Simulation summary

Within r²SCAN, a neutral P antisite on the Ga site (P_Ga) (next to 1 N) in Al2Ga2NP3 (P3m1) (32-atom simulation cell) is found to have a maximum atomic displacement in the host lattice of 0.270 Å.

LaAuS2 (C2/m) was studied in HSE, where its calculated Eg (direct) equals 2.588 eV.

A two-dimensional structure of ordered ZrSe0.75Te1.25 (Pm) (1L) was studied in PET-MAD-S 1.6 (machine-learned potential) (remark: doubtful: it includes the strain energy of another functional's geometry), where its E_form equals -1.24 eV atom⁻¹.

Mo substituting for Ta (next to 6 Ir, 5 Si and 4 Ta) in ZrTa3Ir4Si4 (Pm) (1 in 6) was studied in r²SCAN, where its length of lattice vector a equals 6.422 Å, its length of lattice vector b equals 3.820 Å, its unit-cell edge length c equals 7.293 Å, its average bond length at the dopant site (15 nearest neighbors) equals 2.943 Å and its volume change per atom equals -0.472 %.

A (110) slab of Sn2Ca2AsP (P4mm) (slab thickness = 8.9 Å) was studied in WC (remark: doubtful: the k-mesh, or the interpolation on it, may be too coarse), where its work function Φ equals 3.55 eV.

Within GGA-PBEsol, K4H4Se2Mo5O23 (C2) is found to have a length of lattice vector a of 19.54 Å, a length of lattice vector b of 10.15 Å, a unit-cell edge length c of 11.80 Å and a cell angle beta (conventional cell) of 108.1 °.

Within HSE06+D3, a two-dimensional structure of WSTe (Pmma) (1L) is found to have a cleavage energy Ecl of 0.36 J/m2.

Within r²SCAN, vanadium incorporated on the Hf sublattice in ordered Hf2Ge0.5Si0.5 (P4/mcc) (1 out of 16) is found to have a density of electronic states g(E) within roughly 0.4 eV on either side of the Fermi level of 0.407 states/eV per atom.

CuPd7As2 (I4/mmm) was studied in PET-OMAD-S (machine-learned potential), where its C44 equals 64.85 GPa, its isotropic Poisson ratio (VRH) equals 0.366, its polycrystalline P-wave velocity equals 4.689 km s⁻¹, its polycrystalline transverse sound velocity equals 2.153 km s⁻¹ and its ΘD (elastic) equals 290.5 K.

GaSiO3 (P-31m) was studied in GGA-PBEsol, where its E_form equals -2.18 eV atom⁻¹.

TaRh2Ni (I4/mmm) was studied in MACE-MPA-0 (machine-learned potential), where its bulk modulus K equals 225 GPa.

Within optB88-vdW, the neutral Ag vacancy (V_Ag) in AgPd2Y5 (Fmmm) (32-atom simulation cell) is found to have a density of electronic states g(E) within roughly 0.4 eV on either side of the Fermi level of 1.139 states/eV per atom.

K4AgCl5 (I4) was studied in HLE17, where its calculated Eg (direct) equals 5.020 eV.

A (100) slab of Ga2IrTi5 (I4/mmm) (slab thickness = 11.3 Å) was studied in GGA-PBEsol, where its surface energy γ equals 2.04 J/m2.

Within r²SCAN, Pb incorporated on the Ga sublattice (Pb_Ga) in ordered In0.625Ga0.375As (R3) (1 out of 6) is found to have a length of lattice vector a of 10.33 Å, a unit-cell edge length c of 12.71 Å, an average bond length at the dopant site (4 nearest neighbors) of 2.845 Å and a volume change per atom of 2.146 %.

The neutral Cu vacancy (V_Cu) (site 2 of 5) in Cu7Ni (P2/m) (32-atom simulation cell) was studied in vdW-DF-C09, where its density of electronic states g(E) within roughly 0.4 eV on either side of the Fermi level equals 0.456 states/eV per atom.